Calculations on amorphous Nb73Ge27 oxide with r²SCAN with HSE06's shift (remark: a learned potential made the glass) yield a calculated Tauc bandgap Eg of 4.35 eV and a RI at 633 nm of 1.962.
With r²SCAN with HSE06's shift, we obtain for amorphous N38Si32H30 at 2.581 g/cm³ (remark: a learned potential made the glass; this method failed a lab check: refractive index) a RI at 633 nm of 2.025.